Simulation summary

crystal	case	theory	isotropic hyperfine coupling constant for ⁹Be [MHz]	axial hyperfine constant (A∥ − a<sub>iso</sub>)/2 of the ⁹Be nucleus [MHz]	⁹Be quadrupole coupling constant [MHz]	site spin magnetisation (Voronoi-cell integration) [electrons]
AlN	Sc–Be complex (Sc<sub>Al</sub>–Be<sub>Al</sub>), charge 0, spin 1/2, about C1 symmetry, nucleus: Be with 3 N at 1.68 to 1.74 Å, part of the defect, 2.6 Å from the atom with the most spin	DD-PBE0 on HSE06 geometries	0.98	-0.55	2.03	0.006